Simulation summary

Al at the Σ11 STGB (boundary plane (113), tilt axis [1-10]) in fcc Ir, 1.17 solute atoms per nm²; DFT-r2SCAN (remark: this method missed its lab check); energy change on moving the solute from its most stable bulk Ir site to the most stable segregation site (negative if bound): -0.21 eV